First-principles data

When polar Pca2₁ ZrO2 containing La on 12.5% of cation sites together with compensating O-site vacancies on 3.12% of O sites (stress-free, Zr28La4O62 SQS supercell, one configuration) is calculated with r2SCAN+rVV10 (remark: not checked against measurements; the polar phase is strongly distorted), the isotropic aggregate bulk modulus, (KV + KR)/2 is 193 GPa and the arithmetic mean of the Voigt and Reuss shear moduli is 82 GPa.
When the gas-phase ion-pair formation e⁻ + PH2(NCO) → PH2⁺ + NCO⁻ + e⁻ is calculated with PBE0-D3(BJ)//ωB97X-D3(BJ) (remark: not checked against measurements), the thermochemical threshold Eth(0 K) is 10.13 eV.
When a Hf atom (in F5H5HfN3W; bonded to 3 N and F, and to 3 N of the surface) of the adsorbed product of the step Hf-N-H* + WF6 → Hf-N-WF5* + HF (earlier: HfCl4 binds at N-H and loses Cl as HCl, then NH3 replaces the grafted group's Cl with NH2, releasing HCl (three times)) on NH2/NH-terminated β-Si3N4(0001) with 6.0 NH2 nm⁻² and 6.0 NH nm⁻² (adsorbed at a surface density of 0.67 × 10¹⁴ per cm²) is calculated with HSE06 ΔSCF on r2SCAN+rVV10 geometries (remark: its lab check passed, but had no case like this; its calibration, in a metal, may not carry over; the product may have lower forms; less sure for a transition metal in a compound), the Hf 4f7/2 core-level binding energy (CLBE, from the surface's pre-adsorption vacuum level, aligned to one measured peak) is 19.85 eV.
We ran ωB97M-V//r2SCAN+rVV10 on N2 adsorbed on bare monoclinic ZrO2(-111) (coverage 0.75 per nm², intact) and found that its ΔE_ads (negative means binding) is -0.36 eV.
We ran ωB97M-V//r2SCAN+rVV10 on the reaction Zn* + pyridine(g) → Zn(py)* (py = pyridine) at a top Zn atom (originally bonded to 5 F) on (110) ZnF2 (1.65 nm² surface cell) (remark: not checked against measurements) and found that its energy of reaction for ligand uptake is -1.68 eV.
We ran r2SCAN-D4//rev-vdW-DF2 on gaseous Al2(NEt2)2H4 in the saturated vapor over solid Al2(NEt2)2H4 (molecular solid, P21/c, 2 f.u. per primitive cell) (remark: the same calculation in rev-vdW-DF2 missed its lab check on differences between like compounds; melting and decomposition are ignored; this method overstates metal-organics' vapor pressures, on average over tenfold; a very soft mode may overstate the entropy and pressure) and found that its mole fraction in the saturated vapor at a total pressure of 1 Torr is 1.
We ran r2SCAN+rVV10 on non-polar orthorhombic (Pbcn) HfO2 (clamped to the polar phase's (011) plane at +1% biaxial strain, in its own lowest orientation) and found that its volume per cation site is 35.66 Å^3 and its σin-plane, mean (+ tensile, − compressive) is -5.3 GPa.
When the elementary step CH3NH* → CH2NH* + H* on the Si-terminated (011) surface of IrSi (axes b < a < c) is calculated with harmonic transition-state theory on RPBE//rev-vdW-DF2, the log10 of the forward rate constant in s⁻¹ at 200 °C is 3.1, the log10 of the forward rate constant in s⁻¹ at 300 °C is 4.6, the log10 of the forward rate constant in s⁻¹ at 400 °C is 5.7 and the 300 °C reverse rate constant per site at unit coverages, log10(k/s⁻¹) is 11.8.